Simulation summary

Task: estimate the PET-OMat-S+D3(BJ) (machine-learned potential) result for triclinic AuGaTe2 [P1] ((001) in-plane biaxial strain of -0.5%).
Answer: lowest optical phonon frequency at Γ (imaginary shown as negative) 26.65 cm-1

Task: estimate the MACE-MPA-0 (machine-learned potential) result for HfZr2N [C2] (+0.5% uniaxial strain along [100]).
Answer: lowest optical phonon frequency at Γ (imaginary shown as negative) 77.97 cm-1

Task: estimate the HSE06+D3(BJ) result for monoclinic HfS4V [P2/m].
Answer: lowest optical phonon frequency at Γ (imaginary shown as negative) -39.37 cm-1

Q: What does HISS give for rhombohedral AgBr6Cu [R-3] (remark: doubtful: a missing or small moment may come from starting with too little spin, or none)?
A: The lowest optical phonon frequency at Γ (imaginary shown as negative) is -128.2 cm-1.

Q: What does GGA-PBEsol give for rhombohedral As6Ga5In3P2 [R3m] (under 2 GPa)?
A: The lowest optical phonon frequency at Γ (imaginary shown as negative) is 25.16 cm-1.

Q: What does GGA-PBEsol give for L12 Ni3Fe [Pm-3m] (-3% uniaxial strain along [110], other dimensions held)?
A: The lowest optical phonon frequency at Γ (imaginary shown as negative) is 216.1 cm-1.

Q: What does GGA-PBEsol give for trigonal CdF6GaIn [P312] ((0001) in-plane biaxial strain of +1.2%)?
A: The lowest optical phonon frequency at Γ (imaginary shown as negative) is 54.48 cm-1, the mean electronic dielectric constant ε_∞ is 2.837, the mean long-wavelength refractive index is 1.685 and the refractive index difference n_e − n_o is -0.003.

Task: estimate the r²SCAN result for SiC [P42/mnm] (-2% uniaxial strain along [100]).
Answer: lowest optical phonon frequency at Γ (imaginary shown as negative) 151.9 cm-1, orientation-averaged phonon thermal conductivity at 300 K 435.7 W/m·K, lattice thermal conductivity perpendicular to the c axis at 300 K 372.0 W/m·K, lattice thermal conductivity κ_L along c at 300 K 563.1 W/m·K and orientation-averaged phonon thermal conductivity at 300 K for isotopically pure material 477.1 W/m·K
Experiment gives unstrained SiC (4H, P63mc) a thermal conductivity of 345 W/(m K) (single crystal, along c, 300 K, semi-insulating). Experiment gives unstrained SiC (6H, P63mc) a thermal conductivity of 4.9 W/(cm K) (in the basal plane, 298 K). Experiment gives unstrained SiC (phase not stated) a thermal conductivity of 4.9 W/(cm K), or 490 W/(m K) (300 K).

Task: estimate the PET-OMat-S (machine-learned potential) result for L10 NiPd [P4/mmm].
Answer: lowest optical phonon frequency at Γ (imaginary shown as negative) 180.5 cm-1

Task: estimate the r²SCAN result for tetragonal AgGa2Zr [P4/mmm].
Answer: lowest optical phonon frequency at Γ (imaginary shown as negative) 90.88 cm-1

Q: What does BEEF-vdW give for Cd2Zn2S3Se [Cmm2]?
A: The lowest optical phonon frequency at Γ (imaginary shown as negative) is 48.95 cm-1.

Q: What does GGA-PBEsol give for orthorhombic InKSe [Cmcm]?
A: The lowest optical phonon frequency at Γ (imaginary shown as negative) is 49.34 cm-1.

Q: What does WC give for trigonal CSc2 [P-3m1] ((0001) in-plane biaxial strain of -1%)?
A: The lowest optical phonon frequency at Γ (imaginary shown as negative) is 211.7 cm-1.

Task: estimate the GGA-PBEsol result for rhombohedral C3Si4Sn3 [R3m] ((0001) in-plane biaxial strain of +2%).
Answer: lowest optical phonon frequency at Γ (imaginary shown as negative) 37.69 cm-1

Q: What does rVV10 give for Hf3Te2 [I4/mmm] (+1.5% biaxial strain in the (001) plane)?
A: The lowest optical phonon frequency at Γ (imaginary shown as negative) is 55.76 cm-1.

Q: What does optB86b-vdW give for 3R-WS2 [R3m]?
A: The lowest optical phonon frequency at Γ (imaginary shown as negative) is 292.9 cm-1.

Q: What does GGA-PBEsol give for rhombohedral IrNiSn4 [R-3m]?
A: The lowest optical phonon frequency at Γ (imaginary shown as negative) is 65.05 cm-1.

Task: estimate the GGA-PBEsol result for tetragonal Cu4Ni [I4/m] ((001) in-plane biaxial strain of -1.2%).
Answer: lowest optical phonon frequency at Γ (imaginary shown as negative) 174.9 cm-1

Q: What does HSE06 give for CsKOsO4 [I-4] (on the lattice of CsRbOsO4)?
A: The lowest optical phonon frequency at Γ (imaginary shown as negative) is 48.12 cm-1.

Q: What does HSE06 give for tetragonal AlCdIr2 [P4/mmm] (at the lattice parameters of Ir2ZnAl)?
A: The lowest optical phonon frequency at Γ (imaginary shown as negative) is 129.8 cm-1.

Q: What does optB88-vdW give for rhombohedral Cl2Lu2Pb [R-3m]?
A: The lowest optical phonon frequency at Γ (imaginary shown as negative) is 86.51 cm-1.

Q: What does MACE-MPA-0 (machine-learned potential) give for monoclinic Al3InP2Sb2 [C2]?
A: The lowest optical phonon frequency at Γ (imaginary shown as negative) is 73.70 cm-1.

Task: estimate the optPBE-vdW result for rhombohedral In2LaO6Sc [R-3] (at the lattice parameters of LaAlIn2O6).
Answer: lowest optical phonon frequency at Γ (imaginary shown as negative) 108.6 cm-1

Task: estimate the PET-MAD-S 1.6 (machine-learned potential) result for orthorhombic AlGaInN3 [Cmc2_1].
Answer: lowest optical phonon frequency at Γ (imaginary shown as negative) 87.70 cm-1, orientation-averaged phonon thermal conductivity at 300 K 62.52 W/m·K and orientation-averaged phonon thermal conductivity at 300 K for isotopically pure material 63.92 W/m·K